DFT results

Formula & Space group & System & Theory & Remark & Work function [eV] \\
\hline
YSc8 & I4/mmm & (110) surface, 13.8 Å film & DFT-r2SCAN & - & 2.82 \\
monoclinic FeAuSb$_4$ & P2$_1$/c & (010) facet, thickness t = 12.8 Å & DFT-HSE06 & doubtful & 4.13 \\